Simulation summary

- HfZrO4 (Pc), vacancy of O next to interstitial H, on the O site with 1 Hf + 2 Zr neighbours at a mean 2.11 Å, net spin 0 μB at charge +1 and 1 μB at charge 0: r2SCAN + one-dimensional multiphonon theory with HSE06 coupling (remark: one charge is never the lowest (negative U); from an extrapolated curve; near or past the s-wave limit, so it only shows fast capture; such values missed their lab check badly, and real capture can be far faster) direct multiphonon electron capture cross-section at 300 K, charge state +1 3.1e-14 cm²
- a-InZnO (In:Zn = 5:1), In atom (bonded to 5 O; 3.93 Å from the defect) at an O vacancy holding two H (charge +2; as one H on metal and a hydroxyl; the missing O was bonded to 2 In and 1 Zn; nearest metals Zn at 1.9 Å, In at 2.3 Å, In at 2.5 Å, Zn at 2.7 Å and In at 3.4 Å): HSE06 on r2SCAN geometries (remark: such values missed their lab check, which had only other elements; a learned potential made the glass; the sign means little, as η is near 1) ¹¹⁵In quadrupolar coupling constant C_Q -223 MHz
- Ir(111), with a quarter layer of O in fcc hollows (2×2), recoil ejection of IrO from the surface, recoil of 9.908 eV along the outward normal given to the entire IrO group with the ligands it shares with neighbours, 9 Ir–Ir and 2 O–Ir surface bonds, Ir 1.22 Å beneath the top atom, cell area 1.02 nm², 0 K, one trajectory: r2SCAN molecular dynamics potential energy change at 202.57 fs 8.25 eV, potential energy change at 258.25 fs 8.42 eV
- O_ad on acac/Mo(110) with an acac areal density of 2.3 nm⁻², 1.75 nm² cell, acac: acetylacetonate: RPBE//rev-vdW-DF2 (remark: the same calculation in rev-vdW-DF2 missed its lab check on clean surfaces; the layer has a lower arrangement that the search missed; the clean surface's cell may differ in width) adsorption energy difference from the bare surface (positive if weaker) 0.17 eV
- hexagonal La2O3 (P-3m1), Si on La's site next to interstitial O, charge -1, on the O site with 4 La at 2.37 to 2.45 Å, atom: Si with 4 O at 1.63 to 1.68 Å, part of the defect: HSE06 ΔSCF on r2SCAN geometries (remark: such values missed their lab check; the frozen core may make Si's shifts 10 to 20% too large) Si 2p XPS chemical shift vs. Si on the La site (q = +1) -0.57 eV
- ruthenium monoaluminide (Pm3̄m), Iᵢ, energetically most favorable site, I from gaseous I2 dislodges Al and takes its place, 8 Ru and 5 Al around I, host Al moved off regular sites: r2SCAN (remark: not checked against measurements; the lowest interstitial has a host atom off its site, which may take a high barrier to reach; the small cell strains the interstitial, raising its energy) solution energy without ZPE correction 8.34 eV, E_sol (with ZPE) 8.37 eV
- cubic scandium(III) oxide, Nᵢ, using elemental reference phases for the atomic chemical potentials: rev-vdW-DF2 with HSE06 band edges (remark: a lower state may be missing; not checked against measurements) midgap formation energy 3.93 eV, lowest-formation-energy charge state at midgap -1 e
- anatase titania, Ge_{Ti}, total magnetic moment 1 μB for q = +1 and 0 μB for q = 0: HSE06 + one-dimensional multiphonon theory (remark: other routes probably dominate; such values missed their lab check badly, and real capture can be far faster) direct multiphonon electron capture cross-section at 300 K, charge state +1 5.2e-21 cm², direct multiphonon electron capture cross-section at 150 K, charge state +1 1.4e-21 cm², direct multiphonon electron capture cross-section at 450 K, charge state +1 2.3e-20 cm², electron capture coefficient C_n at 300 K by direct multiphonon capture, initial charge state +1 6.6e-14 cm³/s, activation energy of the electron capture cross-section near 300 K, charge state +1 0.08 eV
- 4H-carborundum, P_{Si}–Nᵢ center, lowest-energy configuration for each charge state: DD-r2SCAN (remark: the pair may not be bound; not checked against measurements) ΔV_rel (q = +2, E_F = E_V) 8.1 Å^3, relaxation volume (charge state +2, electron reservoir at the CBM) 9.1 Å^3, strain derivative of the defect formation energy, dE_f/dε, for biaxial tension in the (001) plane, q = +2, E_F at the VBM -305 meV/%, rate of change of the formation energy with uniaxial-stress tensile strain along [100], q = +2, Fermi energy at the valence band edge, lowest value over orientations -190 meV/%, max. dE_f/dε over orientations (uniaxial stress ∥ [100], tensile ε > 0, q = +2, E_F = E_VBM) -26 meV/%
- amorphous In-Ga-Zn oxide (In:Ga:Zn = 10:1:1), In atom (bonded to 6 O; 3.50 Å from the defect) at an O vacancy (charge +2; the missing O was bonded to 4 In; nearest metals In at 2.2 Å, In at 2.4 Å, In at 2.7 Å, In at 2.8 Å and In at 3.5 Å): r2SCAN (remark: such values missed their lab check, which had only other elements; a learned potential made the glass) ¹¹⁵In quadrupolar coupling constant C_Q 185 MHz, electric-field-gradient (EFG) asymmetry η 0.36
- the gas-phase protolysis HfFI3 + HF → HfF2I2 + HI: PBE0-D3(BJ)//ωB97X-D3(BJ) (remark: the same calculation in ωB97M-V missed its lab check on activation energies) Δ‡H at 298 K (singlet PES, referenced to separated reactants) -2.0 kJ mol⁻¹
- bixbyite indium sesquioxide, Tc_{In}, In sublattice position coordinated by 6 O atoms, mean separation 2.18 Å, total spin magnetization 2 μB (charge state +2), 3 μB (charge state +1), metastable state of the +2 defect: HISS + one-dimensional multiphonon theory with HSE06 coupling (remark: other routes probably dominate; depends on where the coupling is taken; such values missed their lab check badly, and real capture can be far faster) direct multiphonon electron capture cross-section at 300 K, charge state +2 2.3e-20 cm²
- the reaction CHCHCCHCHCHCCH* + O* → CHCHCCHCHCHCC* + OH* on Rh(100): harmonic transition-state theory on optB88-vdW//rev-vdW-DF2 (remark: the same calculation in rev-vdW-DF2 missed its lab check on barriers) log10 k_fwd (s⁻¹ per site, unit coverages) at 200 °C 0.3, log10 k_fwd (s⁻¹ per site, unit coverages) at 300 °C 2.5, log10 k_fwd (s⁻¹ per site, unit coverages) at 400 °C 4.1, log10 of the reverse reaction rate per site in s⁻¹ at unit coverages and 300 °C 4.5
- an O vacancy with added N near the interface of SiO2 on the polar faces of Al0.25Ga0.75N, 1.0 Å into the amorphous SiO2 from interface 1, the metal face, (0001), of Al0.25Ga0.75N against SiO2: HSE06 (remark: one site in one model; includes a wider rearrangement of the stack; not checked against measurements) E_b(N) at constant q = +2 (vs. free N atom, E_b > 0 means bound) 2.93 eV, binding energy relative to an isolated N atom (positive if bound) with the Fermi level at the valence band maximum of Al₀.₂₅Ga₀.₇₅N 2.93 eV, binding energy with respect to free atomic nitrogen for a mid-gap Fermi level in Al₀.₂₅Ga₀.₇₅N (positive means favourable) 4.35 eV
- *HfNBr₃ + *H → *HfNBr₂ + *HBr on the mixed Hf/N-terminated HfN(100) surface: harmonic transition-state theory on RPBE//rev-vdW-DF2 (remark: freeing the products takes more than this barrier; a much lower path may exist; the path's real top is probably higher; only an estimate, as no saddle converged; a reactant or product has no intact minimum) log10 k_fwd (s⁻¹ per site, unit coverages) at 200 °C -16.7, log10 k_fwd (s⁻¹ per site, unit coverages) at 300 °C -11.4, log10 k_fwd (s⁻¹ per site, unit coverages) at 400 °C -7.8
- α-quartz SiO2 (P3221), As on Si's site next to Ga on Si's site, charge +1, spin 1/2, about C1 symmetry, nucleus: O with 2 Si at 1.59 to 1.63 Å, 2.55 Å from the atom with the most spin: HSE06 (remark: HSE06, which gave the structure, may spread the hole too far) smallest-magnitude principal value of the ¹⁷O hyperfine tensor 0.41 MHz, ¹⁷O HFC principal value A_ii (second largest in magnitude) 0.70 MHz, largest-magnitude principal value of the ¹⁷O hyperfine tensor -31.8 MHz, core-polarization contribution to the ¹⁷O isotropic hyperfine coupling constant 8.68 MHz
- a-InZnO (In:Zn = 1:1), In atom (bonded to 5 O; 2.58 Å from the defect) at interstitial H (charge +1; as a hydroxyl; nearest metals In at 2.6 Å, In at 2.7 Å, In at 2.7 Å, In at 2.8 Å and In at 2.9 Å): HSE06 on r2SCAN geometries (remark: such values missed their lab check, which had only other elements; a learned potential made the glass) ¹¹⁵In quadrupolar coupling constant C_Q -125 MHz
- antipolar orthorhombic Pbca Hf₀.₂₅Zr₀.₇₅O₂ with a gadolinium cation fraction of 6.25% and a compensating oxygen-vacancy concentration of 1.56% of O sites, fully relaxed, single Zr₂₃Hf₇Gd₂O₆₃ SQS: HSE06 on r2SCAN+rVV10 geometries (remark: not checked against measurements; 4f levels left out) shift of the highest occupied level from its position in the polar Pca2_1 phase, using anion alignment -0.10 eV, lowest unoccupied level relative to that of the polar Pca21 phase, aligned at the anions 0.05 eV
- 1T-hafnium disulphide, Co_{Hf}: DD-RSH-CAM (remark: this method missed its lab check) most positive thermodynamically stable charge state 0.00 e, q_min (lowest stable charge state) -2 e
- a-InZnO (In:Zn = 1:5), Zn atom (bonded to 4 O; 2.48 Å from the defect) at interstitial H (charge -1; as a hydroxyl; nearest metals Zn at 2.3 Å, Zn at 2.3 Å, Zn at 2.5 Å, Zn at 2.5 Å and In at 2.6 Å): r2SCAN (remark: not checked against measurements; a learned potential made the glass; it may ionize in a larger cell; metals trap two of the electrons, and in HSE06 such forms are almost never as stable as charge +1; without the cell's charged background, about 0.2 eV higher per unit of positive charge; with the core hole its sign may differ) Zn 1s binding energy shift in the initial-state approximation, relative to the Zn mean in the pristine film -0.09 eV, initial-state chemical shift of the Zn 1s XPS binding energy from the same atom's defect-free value 0.15 eV
- SiH(CH₃)₃(a) → Si(CH₃)₃(a) + H(a) on the Ru(0001) surface with a preadsorbed fluorine density of 11.8 atoms/nm², A = 1.02 nm²: optB88-vdW//rev-vdW-DF2 (remark: the same calculation in rev-vdW-DF2 missed its lab check on clean surfaces' barriers; the barrier may be too high, as the path starts above the reactants' lowest state) intrinsic activation energy of the surface step, from the adsorbed reactant 1.16 eV
- a-InZnO (In:Zn = 1:2), O atom (bonded to 1 In and 4 Zn; to 1 In and 3 Zn without the defect; 3.31 Å from the defect) at an O vacancy (charge 0; the missing O was bonded to 5 Zn; nearest metals Zn at 1.7 Å, Zn at 1.8 Å, Zn at 2.0 Å, Zn at 2.1 Å and Zn at 2.5 Å): HSE06 on r2SCAN geometries (remark: such values missed their lab check; a learned potential made the glass; it may ionize in a larger cell) C_Q(¹⁷O) 1.59 MHz
- clean Si₀.₅Ge₀.₅(100)-p(2×2) with buckled dimers, etch step CH3F(g) → CH3 (on 1 Ge) + F (on 1 Si) (CH3F breaking its C-F bond), in-plane cell area of 1.22 nm²: transition-state theory on rev-vdW-DF2//r2SCAN+rVV10 (remark: not checked against measurements; one random arrangement of the alloy) common logarithm of the rate in s⁻¹ per empty site for crossing the barrier from the gas at 1 Torr and 25 °C 3.3, common logarithm of the rate in s⁻¹ per empty site for crossing the barrier from the gas at 1 Torr and 250 °C 2.8, common logarithm of the rate in s⁻¹ per empty site for crossing the barrier from the gas at 1 Torr and 600 °C 2.8, log₁₀ of the surface reaction rate constant k (s⁻¹) from the adsorbed state at 25 °C 8.9, log₁₀ of the surface reaction rate constant k (s⁻¹) from the adsorbed state at 250 °C 10.4, log₁₀ of the surface reaction rate constant k (s⁻¹) from the adsorbed state at 600 °C 11.3
- polar orthorhombic (Pca21) Hf0.5Zr0.5O2 with Gd on 12.5% of the cation sites and compensating vacancies on 3.12% of the O sites, (001) film at 0% biaxial strain, one quasi-random Hf14Zr14Gd4O62 cell, uniform polarization reversal with oxygen crossing the cation planes, through Pbcm: PBEsol (remark: the same calculation in r2SCAN+rVV10 missed its lab check; real films switch at far lower fields) E_c (intrinsic, max. path slope, forward) 20.7 MV/cm, intrinsic coercive field from max. dE/dP along the path, backward switching 28.4 MV/cm